DFT results

At the SCAN level, PbOsTaLi (F-43m) shows a hole effective mass (harmonic mean over directions) of 0.468 m_0. At the WC level, Ta2ZnO6 (C2) shows a hole effective mass (harmonic mean over directions) of 1.918 m_0.